Task: estimate the r²SCAN result for hexagonal ordered ScTe0.5S0.5 in P63/mmc.
Answer: density of states within about 0.4 eV of the Fermi level 0.397 states/eV per atom

Task: estimate the GGA-PBEsol result for Ru-site Bi in cubic Sr2TiRuO6 in Fm-3m (1 in 4).
Answer: density of states within about 0.4 eV of the Fermi level 0.238 states/eV per atom, spin polarisation near the Fermi level -53.14 %, net spin moment of the cell 6.914 μB and largest spin moment on one atom 1.245 μB

Task: estimate the SOGGA result for Pt-site Ca in fluorite-type PtSn2 (1 in 8).
Answer: density of states within about 0.4 eV of the Fermi level 0.403 states/eV per atom

Task: estimate the DFT-LDA result for Ge-site As in orthorhombic Sc5Ge2Te2 in Cmce (1 in 8).
Answer: density of states within about 0.4 eV of the Fermi level 0.834 states/eV per atom

Task: estimate the MS1 result for Ag substituting for Fe in L12 Fe3Pt in Pm-3m (1 in 24).
Answer: density of states within about 0.4 eV of the Fermi level 0.829 states/eV per atom, spin polarisation near the Fermi level -58.47 % and largest spin moment on one atom 2.984 μB

Task: estimate the HISS result for hexagonal LaRh6Ge4 in P-6m2.
Answer: density of states within about 0.4 eV of the Fermi level 0.283 states/eV per atom

Q: What does GGA-PBEsol give for orthorhombic PdAu5In2 in Pbam?
A: The density of states within about 0.4 eV of the Fermi level is 0.363 states/eV per atom.

Q: What does TASK give for orthorhombic La3Ru in Pnma?
A: The density of states within about 0.4 eV of the Fermi level is 0.921 states/eV per atom.

Q: What does GGA-PBEsol give for Mg-site Cd (site 1 of 3) in orthorhombic Mg3Zr2Ga3 in Pmmm (1 in 12)?
A: The density of states within about 0.4 eV of the Fermi level is 0.346 states/eV per atom.

Q: What does r2SCAN-L give for cubic KRbLiHgF6 in F-43m?
A: The density of states within about 0.4 eV of the Fermi level is 0.460 states/eV per atom.

Q: What does r²SCAN give for Ir-site Ag (site 1 of 2) in tetragonal CrRuIr6 in P4/mmm (1 in 24)?
A: The density of states within about 0.4 eV of the Fermi level is 0.887 states/eV per atom, the spin polarisation near the Fermi level is 7.03 %, the net spin moment of the cell is 9.257 μB and the largest spin moment on one atom is 2.719 μB.

Q: What does r²SCAN give for a neutral As-on-S antisite defect in rhombohedral Y8SiAs4S3 in R-3m (32-atom cell)?
A: The density of states within about 0.4 eV of the Fermi level is 0.193 states/eV per atom.